DFT results

We ran r²SCAN+rVV10 on an unsupported (0001) slab of corundum-type α-Al2O3 (space group R-3c) containing 7 cation layers (surface-doped with 1 Sc for Al per 78 Å² cell (outermost cation layer), 2×2, clean, cell for indices 4.8 × 4.8 × 13.0 Å) (remark: not checked against measurements) and found that its dopant-induced mean bond-vector change of cation layer 7 (layers counted from the face near the dopants) is 0.00 Å.
We ran r²SCAN+rVV10 on an unsupported (01-12) slab of corundum-type α-Al2O3 (space group R-3c) containing 8 cation layers (surface-doped with 1 La for Al per 97 Å² cell (outermost cation layer), 2×2, clean, cell for indices 4.8 × 4.8 × 13.0 Å) (remark: not checked against measurements) and found that its dopant-induced mean bond-vector change of cation layer 7 (layers counted from the face near the dopants) is 0.00 Å and its dopant-induced mean bond-vector change of cation layer 8 (layers counted from the face near the dopants) is 0.00 Å.